Calculated properties

Within VASP (HSE06 single points, Freysoldt), HfO₂:Sr with a 3-fold V_O beside the dopant (Δμ(O) = −2 eV) is found to have an effective correlation energy U of 0.981 eV and a BE of 1.96 eV.